DFT results

According to GGA-PBEsol, Sb_Te (site 2 of 4) in gold gallium telluride (AuGa5Te8) (C2) (1 out of 16) has a substitutional energy of 0.84 eV.
At the HSE level, mercury zinc sulfide (HgZn3S4) (R3m) shows a unit cell dimension a of 3.911 angstrom and a lattice parameter c of 77.37 angstrom.
At the SG4 level, the (0 1 0) surface of ruthenium bismuth arsenide (RuBiAs) (P21/c) (film thickness 6.4 Å) shows a density of states N(E) averaged over approximately E_F ± 0.2 eV of 0.630 states/eV per atom.
According to r2SCAN+rVV10, the (1 0 0) surface of vanadium gold sulfide (V2AuS4) (Imm2) (film thickness 4.7 Å) has a surface energy γ of 1.16 J m-2.